{"compound": "the aqueous cleavage of the Si-C bond of Si(OH)3-CH2Cl (a cluster model of a low-k film, as made or after a plasma) by HF2⁻", "system": "3 further explicit waters, etchant at 1 mol/L, associative path", "method": "ωB97M-V/C-PCM//B3LYP-D4", "remark": "this method missed its lab check", "Gibbs free energy of activation ΔG‡ at 25 °C for the greatest climb from the reactants or any previously reached minimum [kJ/mol]": 123.3, "per-bond log10 TST rate (rate in s⁻¹) for 1 M etchant at T = 25 °C": -8.8}
{"compound": "aqueous C6H14NO4⁺", "system": "singlet, protonated at alcohol O ×2, amine N and carboxyl O; ligand, in any protonation state: bicinate", "method": "ωB97M-V/SMD//B3LYP-D4 with 12 explicit outer waters", "average net IAO charge on all outer waters combined [e]": 0.11}
{"compound": "splitting of CHCCHCHCCHC* into co-products CCHCHCCHC* and CH* on the (10-11) face of ruthenium", "method": "optB88-vdW//rev-vdW-DF2", "remark": "the same calculation in rev-vdW-DF2 missed its lab check; no saddle, as the path falls straight to the products", "energy barrier of the proposed pathway from the adsorbed reactant [eV]": 0.25}
{"compound": "baddeleyite-type HfO₂", "system": "Fe at an interstitial site, charge +3, spin 3/2, about Ci symmetry, nucleus: Fe with 4 O at 1.81 to 1.85 Å and 2 Hf at 2.58 to 2.59 Å, part of the defect and with the most spin", "method": "hybrid DFT (HSE06)", "remark": "transition-metal guests' couplings missed their lab check; the orbital term is left out, and may be large", "principal value of A(⁵⁷Fe) closest to zero [MHz]": 2.82, "principal value of A(⁵⁷Fe) with the middle absolute value [MHz]": -9.80, "largest-magnitude principal value of the ⁵⁷Fe hyperfine tensor [MHz]": 11.2, "core contribution to A_iso(⁵⁷Fe) [MHz]": -30.6}
{"compound": "W", "space_group": "Im-3m, No. 229", "system": "I–vacancy complex, I coordinated by 14 W", "method": "r2SCAN+rVV10 on rescaled r2SCAN geometries", "remark": "not checked against measurements; the small cell strains the interstitial, raising its energy", "interstitial I–vacancy binding energy without zero-point correction (positive = attractive) [eV]": 13.37, "zero-point-corrected vacancy binding energy E_bind of interstitial I (ZPE from r2SCAN, positive when binding is favorable) [eV]": 13.39}
{"compound": "Br₂ on clean anatase TiO₂(101)", "system": "undissociated, 0.86 molecules/nm²", "method": "rev-vdW-DF2//r2SCAN+rVV10", "remark": "not checked against measurements", "energy of adsorption, negative when adsorption is favorable [eV]": -0.42}
{"compound": "freestanding (011)-oriented ZrO₂ thin film 8 cation layers thick, cut from the ferroelectric orthorhombic Pca2_1 phase", "system": "polarization along c, 2 F⁻ adsorbed on the positive surface and 2 O replaced by F on the negative surface per 38 Å² cell", "method": "r2SCAN+rVV10", "remark": "not checked against measurements; it may have no barrier to the lower form; only metastable", "average Bader charge per cation in cation layer 7 from the P+ surface [e]": 2.69, "average Bader charge per cation in cation layer 8 from the P+ surface [e]": 2.62}
{"compound": "clean TiN(100)", "system": "reaction [C5H4N]* + Ru(PhEt)(Et-chd) → [C5H4N]Ru(PhEt)* + Et-chd (Ru(PhEt)(Et-chd) = (1-ethyl-1,4-cyclohexadiene)(ethylbenzene)ruthenium) at a full inhibitor layer of pyridine (bound by pyridine → C5H4N* + ½ H2; 4.5 per nm²), less one molecule per cell,, in-plane cell area 1.78 nm², pressure of the gas 10 Pa", "method": "transition-state theory on rev-vdW-DF2//r2SCAN+rVV10", "remark": "not checked against measurements; from a constrained structure, not a true saddle; its electronic state is in doubt; with estimated vibrations", "log10 of the first-order rate constant for reaction of the adsorbed species, in s⁻¹, at 250 °C": -37.2}
{"compound": "amorphous Si₃N₄ surface with 4.3 NH₂ nm⁻² and 4.3 NH nm⁻²", "system": "inhibitor layer of acetic acid (bound by AcOH + NH2* → C2H3O2* + NH3), lateral cell area: 1.16 nm²", "method": "ωB97M-V//r2SCAN+rVV10", "remark": "r2SCAN+rVV10 missed its lab check on layers' densities and losses; one patch of a glass that a learned potential made; the slab has a lower form", "saturation uptake per unit area, until sites run out or further molecules gain over 0.6 eV less than the first [molecules per nm²]": 4.3}
{"compound": "reaction cyclo[CH2CH2CH2CH2CH2]* → cyclo[CH2CH2CH2CH2CH]* + H* on Mo/N-terminated β-Mo2N(001)", "method": "rev-vdW-DF2", "remark": "this method missed its lab check", "forward barrier E_a,fwd, referenced to the adsorbed reactant [eV]": 0.69, "transition-state energy referenced to the vapor-phase reactant [eV]": 0.06}
{"compound": "the aqueous equilibrium [Cu(H2O)4]⁺ + C5H5N ⇌ [Cu(C5H5N)(H2O)2]⁺ + 2 H2O", "system": "ligand, in any protonation state: pyridine", "method": "LC-ωPBE-D3(BJ)/SMD//B3LYP-D4 with no outer waters", "remark": "the same calculation in ωB97M-V/SMD missed its lab check; the method's mean absolute error on like measurements is 8.8 log units", "binding constant expressed as log10 K at 25 °C": 7.5}
{"compound": "aqueous cleavage of the Si-Si bond of Si(SiH3)(NH2)(OH)-SiH3 (a cluster model of silicon with nitrogen) by OH⁻", "system": "associative attack at 1 molar etchant, with 3 more water molecules included explicitly", "method": "ωB97M-V/C-PCM//B3LYP-D4", "remark": "this method missed its lab check; the change with temperature is unreliable", "per-bond log10 TST rate (rate in s⁻¹) for 1 M etchant at T = 80 °C": 5.6}
{"compound": "gas-phase dissociative ionization e⁻ + SnMeI3 → SnMeI2 + I⁺ + 2 e⁻", "method": "ωB97M-V//ωB97X-D3(BJ)", "remark": "not checked against measurements", "thermochemical threshold at 0 K [eV]": 12.79}
{"compound": "(101) surface of α-cristobalite SiO₂ with 4.9 Q³ silanols/nm²", "system": "band of the umbrella of SiH3 bonded to O (mixed with the O-Si stretch of SiH3 bonded to O; the lower in wavenumber of 2 such; one mode per cell) at the reacting site after the step Hf-O-H* + SiH3(NiPr2) → Hf-O-SiH3* + HNiPr2 (earlier: HfCl4 binds at O-H and loses Cl as HCl, then H2O replaces the grafted group's Cl with OH, releasing HCl (three times)), lateral cell size 1.6 nm²", "method": "r2SCAN+rVV10", "remark": "not checked against measurements; the product may have lower forms", "integrated IR absorption intensity per cell, polarised along the surface normal [km/mol]": 580}
{"compound": "polar orthorhombic HfO₂ (space group 29) with cation-site Sr at 3.12% and compensating O vacancies on 1.56% of the O sublattice", "system": "(111) film, biaxial strain ε = 0%, one quasi-random cation arrangement in a Hf₃₁SrO₆₃ cell", "method": "r2SCAN+rVV10", "remark": "not checked against measurements", "unit-cell parameter a [angstrom]": 5.243, "cell parameter b [angstrom]": 5.024, "cell parameter c [angstrom]": 5.066}
{"compound": "wurtzite CoO(0001) with 5.7 bridging OH per nm² (a model of cobalt's native oxide)", "system": "reaction O-H* + HfCl4 → O-HfCl3* + HCl at a full inhibitor layer of aniline (bound by aniline + OH* → C6H6N* + H2O; 3.6 per nm²), 1.40 nm² cell, gas at 10 Pa", "method": "transition-state theory on optB88-vdW//r2SCAN+rVV10", "remark": "not checked against measurements; a higher saddle may lie on the way; from a constrained structure, not a true saddle; the rate leaves out the wait in a deeper state, so may be far too fast; this method nearly closes the oxide's gap; with estimated vibrations", "Arrhenius activation energy at 250 °C, relative to the adsorbed state [eV]": 1.05, "log10 of the first-order rate constant for reaction of the adsorbed species, in s⁻¹, at 250 °C": 3.0, "log10 of the reaction probability per surface collision at 250 °C": 0.0}